DFT results

Formula, Space group, System, Method, Remark, Result
niobium, Im3̄m, "vacancy-mediated migration of yttrium, on Nb's site, paired with a vacancy of Nb", PBEsol on r2SCAN geometries, not checked against measurements, migration barrier (in all three dimensions) 0.98 eV; top of the highest hop in which the guest moves (above the lowest guest-vacancy pair) 0.08 eV; solute-vacancy binding energy (positive if they attract) 1.00 eV
hafnium diboride, P6/mmm, "vacancy-mediated migration of manganese, on Hf's site, paired with a vacancy of Hf", optB86b-vdW on r2SCAN geometries, not checked against measurements; activation energies built on it missed their lab check, migration barrier (within the (001) plane) 5.19 eV; upper bound on the migration barrier (in all three dimensions) 8.63 eV; top of the highest hop in which the guest moves (above the lowest guest-vacancy pair) 2.51 eV
TiTaN₂, I4₁/amd, "gold interstitial migration, an ordered alloy", RPBE on r2SCAN geometries, not checked against measurements, "migration barrier (along [100]) 2.05 eV; migration barrier (in all three dimensions) 2.18 eV; solution energy at the highest saddle (against bulk Au) 11.92 eV; energy of the true interstitial above the lowest form, where it takes a host atom's site 1.33 eV; migration barrier as a true interstitial, never resting on a host atom's site 0.81 eV"
IrAl, Pm3̄m, "vacancy-mediated migration of rhenium, on Al's site, paired with a vacancy of Al", PBEsol on r2SCAN geometries, not checked against measurements; an upper bound; activation energies built on it missed their lab check, migration barrier (in all three dimensions) 2.66 eV; top of the highest hop in which the guest moves (above the lowest guest-vacancy pair) 1.87 eV
niobium carbide, Fm3̄m, silicon interstitial migration, HSE06 on r2SCAN geometries, not checked against measurements; a hybrid on so coarse a k-mesh is unreliable in a metal, migration barrier (in all three dimensions) 3.04 eV
diffusion of the pair of substitutional B and a vacancy on Si sites in bulk C11b WSi2, -, -, RPBE, not checked against measurements, migration barrier 0.64 eV
diffusion of the pair of substitutional W and a vacancy on Al sites along the Σ3 (112)[1-10] symmetric tilt grain boundary in L12 Al3Sc, -, -, PBEsol, not checked against measurements, "migration barrier (along [1-10]) 2.29 eV; migration barrier (along [11-1]) 2.73 eV; migration barrier in the easiest direction minus the bulk's 0.07 eV; migration barrier in the easiest direction minus the bulk's, plus the segregation energy -1.03 eV"
Ni2Si, Pnma, "Al migration by the interstitial mechanism, axes b < a < c", optB86b-vdW on r2SCAN geometries, not checked against measurements, migration barrier (along [010]) 1.11 eV; migration barrier (within the (100) plane) 1.31 eV; migration barrier (in all three dimensions) 1.45 eV; solution energy at the highest saddle (against bulk Al) 3.99 eV
AuAl2, Fm-3m, "Si migration by the vacancy mechanism, on Al's site, paired with a vacancy of Al", RPBE on r2SCAN geometries, not checked against measurements; activation energies built on it missed their lab check, migration barrier (in all three dimensions) 1.05 eV; top of the highest hop in which the guest moves (above the lowest guest-vacancy pair) 1.05 eV
Nb4N3, I4/mmm, Ni migration by the interstitial mechanism, HSE06 on r2SCAN geometries, not checked against measurements; a lower path may be missing; a hybrid on so coarse a k-mesh is unreliable in a metal, migration barrier (within the (001) plane) 3.54 eV
vanadium aluminum carbide, P6₃/mmc, "vacancy-mediated migration of bismuth, on Al's site, paired with a vacancy of Al", PBEsol on r2SCAN geometries, not checked against measurements; activation energies built on it missed their lab check, migration barrier (within the (001) plane) 0.89 eV; top of the highest hop in which the guest moves (above the lowest guest-vacancy pair) 0.48 eV
molybdenum mononitride, Pnma, "vacancy-mediated migration of scandium, on Mo's site, paired with a vacancy of Mo, axes b < c < a", RPBE on r2SCAN geometries, "not checked against measurements; the perfect host can distort, which makes this less sure; a structure wasn't relaxed in its final electronic state; activation energies built on it missed their lab check", migration barrier (within the (100) plane) 2.86 eV; upper bound on the migration barrier (in all three dimensions) 3.33 eV; top of the highest hop in which the guest moves (above the lowest guest-vacancy pair) 2.06 eV
diffusion of the pair of substitutional S and a vacancy on Ru sites along the coincidence interface of RuAl(110) with Ta-terminated WC-type TaN(0001), -, "matched at 6:10 surface cells, rotated by 24.7°, TaN strained by 1.6% and -0.5%", PBEsol, the same calculation in r2SCAN missed its lab check; an idealized interface, migration barrier (along [001]) 3.71 eV; migration barrier (along [1-10]) 3.71 eV
diffusion of the pair of substitutional Mo and a vacancy on Si sites in bulk fluorite NiSi2, -, -, RPBE, not checked against measurements; not relaxed in its magnetic state, migration barrier 2.34 eV
diffusion of the pair of substitutional W and a vacancy on Cu sites in bulk θ-CuAl2, -, -, RPBE, "not checked against measurements; the defect's lowest form includes an antisite, and might come apart; a path might leave an antisite behind", migration barrier 0.83 eV
nickel monosilicide, Pnma, "rhodium interstitial migration, axes b < a < c", RPBE on r2SCAN geometries, not checked against measurements, "migration barrier (along [010]) 2.56 eV; migration barrier (within the (001) plane) 2.94 eV; upper bound on the migration barrier (in all three dimensions) 2.94 eV; solution energy at the highest saddle (against bulk Rh) 2.59 eV; energy of the true interstitial above the lowest form, where it takes a host atom's site 1.49 eV; migration barrier as a true interstitial, never resting on a host atom's site 1.47 eV"
hafnium carbide, Fm3̄m, "vacancy-mediated migration of iridium, on Hf's site, paired with a vacancy of Hf", optB86b-vdW on r2SCAN geometries, not checked against measurements; activation energies built on it missed their lab check, migration barrier (in all three dimensions) 5.50 eV; top of the highest hop in which the guest moves (above the lowest guest-vacancy pair) 4.63 eV
zirconium disilicide, Cmcm, "silicon vacancy diffusion, self-diffusion, axes c < a < b", RPBE on r2SCAN geometries, not checked against measurements; activation energies built on it missed their lab check, migration barrier (along [001]) 1.17 eV; upper bound on the migration barrier (in all three dimensions) 1.49 eV
tantalum hemicarbide, P3̄m1, "vacancy-mediated migration of tin, on Ta's site, paired with a vacancy of Ta", optB86b-vdW on r2SCAN geometries, not checked against measurements; activation energies built on it missed their lab check, migration barrier (within the (001) plane) 4.27 eV; upper bound on the migration barrier (in all three dimensions) 6.35 eV; top of the highest hop in which the guest moves (above the lowest guest-vacancy pair) 4.27 eV
dimolybdenum carbide, Pbcn, "indium interstitial migration, axes a < c < b", RPBE on r2SCAN geometries, not checked against measurements, migration barrier (along [001]) 0.52 eV; migration barrier (in all three dimensions) 1.64 eV; solution energy at the highest saddle (against bulk In) 8.39 eV
IrO2, P42/mnm, Zn migration by the interstitial mechanism, RPBE on r2SCAN geometries, not checked against measurements; a structure wasn't relaxed in its final electronic state, migration barrier (along [001]) 0.15 eV; migration barrier (in all three dimensions) 2.04 eV; solution energy at the highest saddle (against bulk Zn) 2.38 eV
iridium monosilicide, Pnma, "vacancy-mediated migration of rhodium, starting from Rh on Si's site and a vacancy of Si, whose lowest pair has Rh moved to Ir's site, axes b < a < c", PBEsol on r2SCAN geometries, not checked against measurements; an upper bound; activation energies built on it missed their lab check, migration barrier (along [010]) 0.93 eV; upper bound on the migration barrier (in all three dimensions) 2.22 eV; top of the highest hop in which the guest moves (above the lowest guest-vacancy pair) 0.37 eV
titanium nitride, Fm3̄m, rhodium interstitial migration, r2SCAN, not checked against measurements, migration barrier (in all three dimensions) 0.49 eV; solution energy at the highest saddle (against bulk Rh) 9.92 eV
hafnium nitride, Fm3̄m, "vacancy-mediated migration of palladium, on N's site, paired with a vacancy of N", optB86b-vdW on r2SCAN geometries, not checked against measurements; activation energies built on it missed their lab check, migration barrier (in all three dimensions) 3.35 eV; top of the highest hop in which the guest moves (above the lowest guest-vacancy pair) 2.87 eV